Computed values

Crystal & Space group & Functional & Result \\
\hline
HfZrS4 & P2/m, #10 & SevenNet-l3i5+D3(BJ) (machine-learned potential) & V/N 21.9 A^3/atom \\
HfMoN2 & P-6m2 & DFT (PBE) & DOS near E_F (about ±0.4 eV) 0.552 states/eV per atom \\